DFT results

## SnTeS4 (P2/m)
r2SCAN+rVV10 results
elastic constant (C44): 8.9 GPa
elastic constant (C55): 9.4 GPa
elastic constant (C66): 34.6 GPa
elastic constant (C15): 4.7 GPa
elastic constant (C25): -3.9 GPa
elastic constant (C35): 0.2 GPa

## Y5O4(SeO3)2Cl3 (C2/m)
r2SCAN results
mean electron effective mass: 1.80 electron masses

## PtAsSe (P2_13)
r2SCAN results
reflectance (450 nm): 46 %
reflectance (550 nm): 43 %
reflectance (633 nm): 35 %
reflectance (650 nm): 35 %

## Sc2Pt3CuSi4 (P-4m2)
r2SCAN results
mean Bader charge (Sc): 1.66 e
mean Bader charge (Pt): -2.23 e
mean Bader charge (Cu): -0.11 e
mean Bader charge (Si): 0.87 e

## palladium(II) iodate (Pd(IO3)2) (Pbca)
r2SCAN+rVV10 results
energy above hull: 7 meV/atom
cohesive energy: 3.07 eV/atom
density: 5.85 g/cm³
formation energy with spin-orbit coupling: -0.342 eV/atom

## CdCoF6 (R-3)
r2SCAN+U results
mean Bader basin volume (Cd): 14.2 Å³
mean Bader basin volume (Co): 6.1 Å³
mean Bader basin volume (F): 13.3 Å³

## thallium lanthanum iodide TlLaI (R-3m)
r2SCAN+rVV10 results
electron density of states mass: 1.7 m_e
effective density of conduction states at 300 K: 5.4e+19 per cm³
distance to the next conduction band: 0.76 eV
hole mass: 0.78 m_e
hole density of states mass: 0.81 m_e
effective density of valence states at 300 K: 1.8e+19 per cm³

## lutetium iridium boride LuIr3B2 (P6/mmm)
r2SCAN results
permittivity at 633 nm (ε1): 9.2
permittivity at 633 nm (ε2): 17